crystal	space group	system	functional	remark	result
SrGeF	R-3m	+6.75% shear strain between [1-100] and [11-20]	MGGAC	-	harmonic mean of the directional hole effective masses 0.882 m₀
MnFeCd	Pnma	-	r2SCAN	-	formation enthalpy 0.23 eV atom⁻¹
Y$_2$ZnAl	P4/mmm	-	MS1	-	average volume per atom 23.1 Å^3/atom
ZrTi2MoN4	R3m	-0.5% biaxial strain in the (0001) plane	r2SCAN	-	(0001) out-of-plane strain 0.473 %
Zr$_5$Al$_3$	I4/mcm	-1.5% strain applied along the [001] axis	BEEF-vdW	doubtful: the average over energy may be far from the value at the Fermi level itself, and can even change the other way	density of electronic states g(E) within roughly 0.4 eV on either side of the Fermi level 1.114 states/eV per atom
Ge3Si3N8	R3	-0.75% biaxial strain in the (0001) plane	HSE06	-	calculated minimum vertical band gap 4.885 eV
CdAlH$_5$	Immm	-	optB88-vdW	-	average volume per atom 11.0 Å^3/atom
C$_4$H$_6$Cl$_{10}$Ge$_4$	P$\bar{1}$	+0.5% strain applied along the [010] axis	HSE06+D3	-	calculated minimum vertical band gap 5.397 eV; energy difference ΔE with respect to the unstrained lattice -0.006 meV atom⁻¹; uniaxial normal stress (compression negative) -0.005 GPa